Calculated properties

| Crystal | Space group | Case | Functional | Remark | Result |
|---|---|---|---|---|---|
| 1T-PtSe2 | P-3m1 | - | r2SCAN+D3(BJ) | doubtful | density of states within about 0.4 eV of the Fermi energy 0.228 states/eV per atom |
| Hf4Cr3C2N5 | R3m | Zr substituting for Hf (site 3 of 4), 25% Zr | LDA | - | density of states within about 0.4 eV of the Fermi energy 0.418 states/eV per atom; spin polarization near the Fermi level 23.02 %; cell spin magnetic moment 5.397 μB; largest atomic spin magnetic moment 2.014 μB |
| ζ-Cu10Sn3 | No. 176 | Cd_Sn, 1 in every 6 substituted | HSE06 | doubtful | density of states within about 0.4 eV of the Fermi energy 0.166 states/eV per atom |
| hcp Co | P63/mmc | Ge substituting for Co, 1 in 36 | r2SCAN | - | density of states within about 0.4 eV of the Fermi energy 0.832 states/eV per atom; spin polarization near the Fermi level -66.49 %; largest atomic spin magnetic moment 1.855 μB |
| Y5Ni2As | No. 69 | V_Ni^{0}, 32-atom host supercell | HSE06 | - | density of states within about 0.4 eV of the Fermi energy 0.655 states/eV per atom |
| ordered Sn0.4Ge0.2Si0.4 | No. 2 | Pb_Sn (next to 1 Ge, 2 Si and 1 Sn), 1 in every 12 substituted | HSE06 | - | density of states within about 0.4 eV of the Fermi energy 0.037 states/eV per atom |
| BaPdP | No. 198 | V_P^{0}, 24-atom host supercell | r2SCAN+SOC | - | density of states within about 0.4 eV of the Fermi energy 0.437 states/eV per atom |
| Ti3C2N | No. 12 | Zr_Ti (site 2 of 2), 1 in every 15 substituted | r2SCAN+D3(BJ)-ATM+SOC | - | density of states within about 0.4 eV of the Fermi energy 0.253 states/eV per atom |
| SrPtCu4 | No. 187 | Ni_Cu (6-fold site), 1 in every 24 substituted | LDA | - | density of states within about 0.4 eV of the Fermi energy 0.316 states/eV per atom |
| Pd3Cu | Pm-3m | - | r2SCAN | - | density of states within about 0.4 eV of the Fermi energy 0.889 states/eV per atom |
| NbO | No. 221 | Co_Nb, 1 in every 12 substituted | HSE06 | - | density of states within about 0.4 eV of the Fermi energy 0.257 states/eV per atom; spin polarization near the Fermi level 8.81 %; cell spin magnetic moment 2.579 μB; largest atomic spin magnetic moment 2.148 μB |
| Ti2SiMoC4 | No. 156 | Ge_C (next to 1 Si and 3 Ti), 1 in every 16 substituted | WC | - | density of states within about 0.4 eV of the Fermi energy 0.403 states/eV per atom |
| BaAg2GaSn | No. 129 | - | PBEsol | - | density of states within about 0.4 eV of the Fermi energy 0.515 states/eV per atom |
| MnBiO4 | No. 65 | Mg_Mn, 1 in every 4 substituted | r2SCAN | - | density of states within about 0.4 eV of the Fermi energy 0.138 states/eV per atom; spin polarization near the Fermi level 32.77 %; cell spin magnetic moment 10.2 μB; largest atomic spin magnetic moment 3.450 μB |
| Zr4NiGe | No. 97 | Sn_Ge, 1 in every 4 substituted | r2SCAN | - | density of states within about 0.4 eV of the Fermi energy 1.082 states/eV per atom |
| Hf2ZrSe4 | No. 1 | - | r2SCAN | - | density of states within about 0.4 eV of the Fermi energy 0.442 states/eV per atom; energy relative to the composition-weighted average of Zr3Se4 and Hf3Se4 in their C2/m forms -6.768 meV per atom |